{"compound": "S", "space_group": "Cmme", "system": "at 4 GPa", "method": "r²SCAN+D3(BJ)", "lowest optical phonon at the zone centre (negative if imaginary) [cm⁻¹]": 101.0}
{"compound": "zinc-blende CdTe", "system": "[001]–[110] shear strain: +3%", "method": "optB88-vdW", "lowest optical phonon at the zone centre (negative if imaginary) [cm⁻¹]": 132.7}